With r2SCAN, we obtain for TaNiAs2 (space group Pnma) a magnitude of e²qQ/h at the Ni site of 11.3 MHz and a highest Ni NQR frequency of 5.72 MHz.

With r2SCAN, we obtain for Ba3Lu2TcO9 (space group P-3m1) a magnitude of e²qQ/h at the Tc site of 36.2 MHz and a highest Tc NQR frequency of 6.03 MHz.

With r²SCAN+rVV10, we obtain for AmCsMnSe3 (space group Cmcm, #63) a magnitude of e²qQ/h at the Mn site of 26.5 MHz and a highest Mn NQR frequency of 7.40 MHz.

With r2SCAN, we obtain for K3LiTh2O6 (space group C2/m) a magnitude of e²qQ/h at the Th site of 3032 MHz and a highest Th NQR frequency of 908 MHz.

With r2SCAN, we obtain for As2CoMn (space group Pmc2_1, #26) a magnitude of e²qQ/h at the Co site of 18.0 MHz and a highest Co NQR frequency of 3.45 MHz.

Calculations on SiTa2V3 (space group P6_3/mmc, #194) with r2SCAN yield a magnitude of e²qQ/h at the V site of 1.31 MHz, a highest V NQR frequency of 0.254 MHz, a principal component of the electric field gradient at the silicon site of -3.21 ×10²¹ V/m² and a (V_xx − V_yy)/V_zz at the Si site of 0.00.

With r²SCAN+U, we obtain for CuMnO12V4 (space group C2, #5) a magnitude of e²qQ/h at the Mn site of 44.0 MHz and a highest Mn NQR frequency of 13.0 MHz.

Calculations on CuTa (space group Pmmn, #59) with r2SCAN yield a magnitude of e²qQ/h at the Cu site of 12.4 MHz and a highest Cu NQR frequency of 6.50 MHz.

With r2SCAN, we obtain for copper sulfate (space group Pnma, #62) a magnitude of e²qQ/h at the S site of 4.84 MHz and a highest S NQR frequency of 2.48 MHz.

Calculations on SbSc2Se (space group Pmmn, #59) with r2SCAN yield a magnitude of e²qQ/h at the Sb site of 23.2 MHz, a highest Sb NQR frequency of 6.60 MHz, a principal component of the electric field gradient at the selenium site of -2.97 ×10²¹ V/m² and a (V_xx − V_yy)/V_zz at the Se site of 0.67.

With r2SCAN, we obtain for Ga2GePd8 (space group Immm, #71) a magnitude of e²qQ/h at the Ge site of 12.8 MHz and a highest Ge NQR frequency of 2.13 MHz.

With r²SCAN+rVV10, we obtain for As4IKO6 (space group P6/mmm, #191) a magnitude of e²qQ/h at the As site of 183 MHz, a highest As NQR frequency of 91.6 MHz, a principal component of the electric field gradient at the oxygen site of 10.1 ×10²¹ V/m², a (V_xx − V_yy)/V_zz at the O site of 0.84, a magnitude of e²qQ/h at the O site of 6.28 MHz and a highest O NQR frequency of 1.70 MHz.

Calculations on LaGa2Ge (space group P4/mmm) with r2SCAN yield a magnitude of e²qQ/h at the Ga site of 23.5 MHz, a highest Ga NQR frequency of 12.2 MHz, a principal component of the electric field gradient at the germanium site of 14.9 ×10²¹ V/m², a (V_xx − V_yy)/V_zz at the Ge site of 0.00, a magnitude of e²qQ/h at the Ge site of 70.8 MHz and a highest Ge NQR frequency of 11.8 MHz.

With r2SCAN, we obtain for BaCu2Mg (space group R-3m, #166) a magnitude of e²qQ/h at the Mg site of 14.4 MHz, a highest Mg NQR frequency of 4.31 MHz, a principal component of the electric field gradient at the copper site of 5.56 ×10²¹ V/m², a (V_xx − V_yy)/V_zz at the Cu site of 0.00, a magnitude of e²qQ/h at the Cu site of 29.6 MHz and a highest Cu NQR frequency of 14.8 MHz.

Calculations on AmCrO6Sr2 (space group P2_1/c, #14) with r²SCAN+U yield a magnitude of e²qQ/h at the Cr site of 2.12 MHz and a highest Cr NQR frequency of 1.10 MHz.

Calculations on Ti2NbPtN (space group P4/mmm) with r2SCAN yield a magnitude of e²qQ/h at the Nb site of 96.8 MHz, a highest Nb NQR frequency of 16.1 MHz, a principal component of the electric field gradient at the nitrogen site of -0.10 ×10²¹ V/m², a (V_xx − V_yy)/V_zz at the N site of 0.00, a magnitude of e²qQ/h at the N site of 0.051 MHz and a highest N NQR frequency of 0.038 MHz.

Calculations on Na3LaMn3O3(AsO4)3 (space group P63/m) with r²SCAN+U yield a magnitude of e²qQ/h at the La site of 64.5 MHz, a highest La NQR frequency of 13.8 MHz, a principal component of the electric field gradient at the manganese site of -1.75 ×10²¹ V/m², a (V_xx − V_yy)/V_zz at the Mn site of 0.46, a magnitude of e²qQ/h at the Mn site of 13.9 MHz and a highest Mn NQR frequency of 4.02 MHz.

With r2SCAN, we obtain for EuReH9 (space group Cmcm) a magnitude of e²qQ/h at the Re site of 100 MHz and a highest Re NQR frequency of 29.3 MHz.

With r²SCAN+U, we obtain for CrMgO7P2 (space group P2_1/c, #14) a magnitude of e²qQ/h at the Cr site of 20.5 MHz and a highest Cr NQR frequency of 10.6 MHz.

With r2SCAN, we obtain for AlLa4MgZn2 (space group R-3m, #166) a magnitude of e²qQ/h at the Zn site of 0.546 MHz, a highest Zn NQR frequency of 0.164 MHz and a principal component of the electric field gradient at the aluminum site of -0.01 ×10²¹ V/m².

Calculations on CuLaRh4 (space group P-6m2, #187) with r2SCAN yield a magnitude of e²qQ/h at the Cu site of 17.7 MHz and a highest Cu NQR frequency of 8.83 MHz.

With r2SCAN, we obtain for Ti2Ta3Ge3 (space group P63/mcm) a magnitude of e²qQ/h at the Ta site of 286 MHz, a highest Ta NQR frequency of 60.0 MHz, a principal component of the electric field gradient at the germanium site of 10.3 ×10²¹ V/m², a (V_xx − V_yy)/V_zz at the Ge site of 0.98, a magnitude of e²qQ/h at the Ge site of 48.9 MHz and a highest Ge NQR frequency of 7.49 MHz.

With r2SCAN, we obtain for CoGaY2 (space group Amm2, #38) a magnitude of e²qQ/h at the Ga site of 35.1 MHz and a highest Ga NQR frequency of 18.0 MHz.

With r²SCAN+rVV10, we obtain for Ba2MnS5Sc (space group Cmc2_1, #36) a magnitude of e²qQ/h at the Sc site of 11.3 MHz and a highest Sc NQR frequency of 2.32 MHz.

With r2SCAN, we obtain for Hf6In2Pd (space group P-62m, #189) a magnitude of e²qQ/h at the In site of 319 MHz and a highest In NQR frequency of 53.2 MHz.

Calculations on Br9Cu2K3Ni (space group C2/m, #12) with r²SCAN+U+rVV10 yield a magnitude of e²qQ/h at the Ni site of 31.6 MHz and a highest Ni NQR frequency of 15.8 MHz.

With r2SCAN, we obtain for MnNiRh14 (space group P4/mmm) a magnitude of e²qQ/h at the Ni site of 2.64 MHz and a highest Ni NQR frequency of 1.32 MHz.

Calculations on C20H34N2NiO10 (space group P-1) with r²SCAN+rVV10 yield a magnitude of e²qQ/h at the Ni site of 20.6 MHz and a highest Ni NQR frequency of 10.3 MHz.

With r2SCAN, we obtain for HfP4Y2Zr (space group P2/m, #10) a magnitude of e²qQ/h at the Zr site of 6.56 MHz and a highest Zr NQR frequency of 1.97 MHz.

With r2SCAN, we obtain for CN2O2V2 (space group P-3m1, #164) a magnitude of e²qQ/h at the N site of 0.848 MHz and a highest N NQR frequency of 0.636 MHz.

With r2SCAN, we obtain for As2NiY6 (space group P-62m, #189) a magnitude of e²qQ/h at the As site of 16.8 MHz and a highest As NQR frequency of 8.40 MHz.

Calculations on BiIn2GaS6 (space group C2/c) with r²SCAN+rVV10 yield a magnitude of e²qQ/h at the In site of 205 MHz, a highest In NQR frequency of 33.3 MHz, a principal component of the electric field gradient at the gallium site of -6.65 ×10²¹ V/m², a (V_xx − V_yy)/V_zz at the Ga site of 0.35, a magnitude of e²qQ/h at the Ga site of 27.5 MHz and a highest Ga NQR frequency of 14.0 MHz.